## amorphous In-Ga-Zn oxide (In:Ga:Zn = 1:1:4), Zn atom (bonded to 4 O; 3.63 Å from the defect) at an O vacancy (charge +2; the missing O was bonded to 1 In and 3 Zn; nearest metals Zn at 1.9 Å, Zn at 2.1 Å, In at 2.2 Å, Zn at 2.5 Å and Zn at 3.6 Å)
LAK on r2SCAN geometries results
remark: such values missed their lab check; a learned potential made the glass
⁶⁷Zn quadrupolar coupling constant C_Q: -18.8 MHz

## pristine copper (111) substrate, Cl atom (in Cl3Hf; bonded to Hf; one of 3 alike) of the adsorbed product of the step HfCl4 → HfCl3* + Cl*, coverage 1.14 × 10¹⁴ cm⁻²
r2SCAN ΔSCF on r2SCAN+rVV10 geometries results
remark: not checked against measurements; the product may have lower forms
Cl 2p3/2 BE shift (after adding the work function of the surface without adsorbates, reference: Cl attached to Hf in HfCl₄ vapor): -2.39 eV
initial-state Cl 2p3/2 chemical shift referenced to Hf-bonded Cl in the free HfCl₄ molecule, after adding the surface's pre-adsorption work function: -0.14 eV
final-state term of ΔBE(Cl 2p3/2) vs. Cl bonded to Hf in gas-phase HfCl₄, after adding the work function Φ of the adsorbate-free surface: -2.25 eV

## In-Ga-Zn oxide (amorphous, 5:1:6 metal atomic ratio), Zn atom (bonded to 4 O at 1.91 to 1.99 Å) (the higher in coupling of 2 such), defect-free, melt-quenched sample 2
LAK on r2SCAN geometries results
remark: such values missed their lab check; a learned potential made the glass
⁶⁷Zn quadrupolar coupling constant C_Q: -12.3 MHz

## pair of neutral C and Bi atoms in vacuum, lowest-energy state found, with respect to the isolated atoms
scalar-relativistic Hartree-Fock results
remark: not checked against measurements; lacks spin-orbit coupling, which matters here
interatomic potential at 0.8 Å: 173.5 eV
interatomic potential at 0.9 Å: 110.5 eV
interatomic potential at 1 Å: 71.52 eV
interatomic potential at 1.1 Å: 46.44 eV
interatomic potential at 1.2 Å: 29.80 eV
interatomic potential at 1.3 Å: 18.64 eV

## Cl at the Ir(111)/α-Al₂O₃(0001) coincidence interface with Al-terminated α-Al₂O₃, 1 solute per 0.77 nm², 3:1 surface unit cell match, twist angle 30°, Al₂O₃ strain -1.1% and -1.1%
r2SCAN meta-GGA results
remark: this method missed its lab check; an idealized interface, with no sites tried inside the Al2O3; the cell's two interfaces act on each other across the thin layer
ΔW_sep per solute atom (Rice-Wang), solute on the Ir fracture surface, negative for embrittlement: -4.09 eV
solute-induced change in work of separation, with the solute on the Ir side after fracture: -0.85 J/m²

## CH₃N(CH₂)CH₃* dissociation to CH₃N(CH)CH₃* + H* at the (0001) surface of cobalt
r2SCAN+rVV10//rev-vdW-DF2 results
remark: the same calculation in rev-vdW-DF2 missed its lab check
energy barrier for the surface reaction from the adsorbed initial state: 0.69 eV

## gaseous Sb(CF3)⁺, doublet, cation of: (trifluoromethyl)antimony
ωB97X-D3(BJ) results
ZPE: 0.352 eV
harmonic frequency of the softest vibrational mode: 138 cm⁻¹
highest normal-mode frequency (harmonic): 1331 cm⁻¹

## scission of surface-bound Al(CH₃)F₂ into surface-bound AlF₂ and CH₃ on Mo(111)
RPBE//rev-vdW-DF2 results
energy barrier for the surface reaction from the adsorbed initial state: 0.72 eV
transition-state energy referenced to the vapour-phase reactant: -1.41 eV

## am-Ga₂O₃, O atom (of a hydroxyl; neighbours Ga at 1.88 Å (which has 4 O), Ga at 2.08 Å (5 O); H at 0.977 Å; 0.98 Å from the defect) at interstitial H (charge +1; as a hydroxyl; nearest metals Ga at 2.4 Å, Ga at 2.5 Å, Ga at 2.5 Å, Ga at 2.7 Å and Ga at 2.8 Å)
r2SCAN with half a core hole results
remark: such values missed their lab check; a learned potential made the glass
ΔE_onset (O K-edge XAS, relative to the same atom without the defect): 1.41 eV
shift in the center of gravity of the O K-edge absorption relative to the same atom without the defect: 1.66 eV

## Cl replacing Co at the Σ5 (310) symmetric tilt boundary about [001] in fluorite-structured CoSi₂, one solute per 0.89 nm² of boundary area
DFT (PBEsol) results
remark: not checked against measurements; the fracture surfaces are metastable
Rice-Wang change in work of separation per solute atom, solute left in its as-cleaved position (negative if embrittling): -4.57 eV

## zircon-type hafnium silicate, vacancy on the hafnium sublattice, charge -1, spin 1/2, about C1 symmetry, nucleus: Si with 4 O at 1.58 to 1.66 Å, 3.24 Å from the atom with the most spin
r2SCAN on HSE06 geometries results
remark: this charge is never the stable one; the isotropic part lacks core polarization
²⁹Si Fermi contact term: 2.56 MHz
axial spin-dipolar term b of the ²⁹Si A-tensor (A∥ = a_iso + 2b): -0.30 MHz

## In-Ga-Zn oxide (amorphous, 1:2:1 metal atomic ratio), O atom (bonded to 1 In, 1 Ga and 1 Zn; 3.32 Å from the defect) at interstitial H (charge +1; as a hydroxyl; nearest metals Ga at 2.3 Å, Zn at 2.4 Å, Ga at 2.5 Å, Zn at 2.7 Å and Ga at 2.9 Å)
r2SCAN meta-GGA results
remark: not checked against measurements; a learned potential made the glass; without the cell's charged background, about 0.2 eV higher per unit of positive charge; with the core hole its sign may differ
initial-state oxygen 1s core-electron binding energy minus its mean value in the film without defects: -0.27 eV
initial-state chemical shift of the O 1s XPS binding energy from the same atom's defect-free value: 0.13 eV